We ran r2SCAN+rVV10 on γ-TiCu (P4/nmm) and found that its net moment is 0.00 μB/atom.
We ran r2SCAN+rVV10 on LaNdTe3 (Pnma) (remark: 4f moments left out) and found that its net moment is 0.00 μB/atom.
We ran r2SCAN on dicopper oxide (Cu2O) (Pn-3m) and found that its net moment is 0.00 μB/atom.
We ran r2SCAN+rVV10 on CaGdMg2 (Fm-3m) and found that its net moment is 0.00 μB/atom.
We ran r2SCAN+U on magnesium orthotitanate (Mg2TiO4) (Cmmm) and found that its net moment is 0.00 μB/atom.
We ran PBEsol on Ca7GeRu16O48 (Cm) and found that its net moment is 0.00 μB/atom.
We ran r2SCAN on LaPtAl4 (Cmcm) and found that its net moment is 0.00 μB/atom.
We ran r2SCAN on Y3InO6 (R-3) and found that its net moment is 0.00 μB/atom.